Simulation summary

* amorphous In-Ga-Zn-O (In:Ga:Zn = 1:4:1), O atom (bonded to 1 In, 1 Ga and 1 Zn at 1.83 to 2.05 Å), defect-free, melt-quenched sample 8: HSE06 on r2SCAN geometries (remark: such values missed their lab check; a learned potential made the glass) ¹⁷O C_Q 5.13 MHz